Simulation summary

RPBE on r²SCAN+rVV10 geometries gives a shorted capacitor of polar (Pca21) Hf0.5Zr0.5O2 (001) between Mo(110) electrodes (8 cation planes thick, ordered alloy, bcc Mo strained to fit the film, abrupt single-domain model, polarization counted from cubic fluorite, with 1/6 O added for each outermost cation at its top interface) (remark: not checked against measurements; such voltages were far off in lab checks, mostly with the wrong sign) a built-in voltage (top electron barrier minus bottom, at zero displacement field) of -0.09 V. RPBE on r²SCAN+rVV10 geometries gives a shorted capacitor of tetragonal (P4mm) PbTiO3 (001) between SrO-ended SrRuO3(001) electrodes (17 cation planes thick, ending in TiO2, cubic perovskite SrRuO3 strained to fit the film, abrupt single-domain model, with Sn in place of all the outermost cations at its top interface) (remark: not checked against measurements; sensitive to spin; a band edge is near the Fermi level in r2SCAN+rVV10, so carriers may spill into the film; carriers spilled into the film in r2SCAN+rVV10, so barriers and fields reflect a pinned band edge, not the interface; such voltages were far off in lab checks, mostly with the wrong sign) a built-in voltage (top electron barrier minus bottom, at zero displacement field) of -0.22 V. RPBE on r²SCAN+rVV10 geometries gives a Pca2_1 Hf₀.₅Zr₀.₅O₂(001) ferroelectric capacitor with Si-terminated CoSi₂(001) electrodes under short-circuit boundary conditions (8 cation planes thick, ordered alloy, fluorite-type CoSi2 strained to fit the film, abrupt single-domain model, polarization counted from cubic fluorite, with 1 O removed for each outermost cation at its top interface) (remark: not checked against measurements; the electrode is strained by up to 5.1%; such voltages were far off in lab checks, mostly with the wrong sign) a built-in voltage (top electron barrier minus bottom, at zero displacement field) of -0.45 V. LDA on r²SCAN+rVV10 geometries gives ferroelectric t-KNbO₃(001) (P4mm) between (001)-oriented aluminum plates with no voltage across them (16 cation planes thick, ending in NbO2 below and KO above, fcc Al strained to fit the film, abrupt single-domain model) (remark: not checked against measurements; an electrode reconstructed; sensitive to the k-mesh; carriers spilled into the film in r2SCAN+rVV10, so barriers and fields reflect a pinned band edge, not the interface; such voltages were far off in lab checks, mostly with the wrong sign) a built-in voltage (top electron barrier minus bottom, at zero displacement field) of 0.21 V.